Simulation summary

[DFT (r2SCAN)] Hf₂WPb (P4/mmm, no. 123): density of electronic states g(E) within roughly 0.4 eV on either side of the Fermi level = 0.461 states/eV per atom
[DFT (PBEsol)] CeNi₂P₂ (I4/mmm, no. 139) (remark: doubtful: the average over energy may be far from the value at the Fermi level itself, and can even change the other way): density of electronic states g(E) within roughly 0.4 eV on either side of the Fermi level = 1.608 states/eV per atom
[HISS] Zr₆NiSi₅ (P1̄, no. 2), far pair: density of electronic states g(E) within roughly 0.4 eV on either side of the Fermi level = 0.391 states/eV per atom
[vdW-DF-cx] L12 TaRh₃ (Pm3̄m, no. 221): density of electronic states g(E) within roughly 0.4 eV on either side of the Fermi level = 0.619 states/eV per atom
[N12] trigonal BaSi₂, Sc substituting for Ba, 16.7% Sc: density of electronic states g(E) within roughly 0.4 eV on either side of the Fermi level = 0.394 states/eV per atom
[OFR2] Y₅Ge₃ (P6₃/mcm, no. 193), Hf substituting for Y (8-fold site), 1 in 20: density of electronic states g(E) within roughly 0.4 eV on either side of the Fermi level = 0.623 states/eV per atom
[DFT-LDA] Mg2AgGeTe4 (I-42m), Ga substituting for Ge, 1 in 5: density of electronic states g(E) within roughly 0.4 eV on either side of the Fermi level = 0.249 states/eV per atom
[MS1] Cr₃Ir (Pm3̄n, no. 223): density of electronic states g(E) within roughly 0.4 eV on either side of the Fermi level = 1.262 states/eV per atom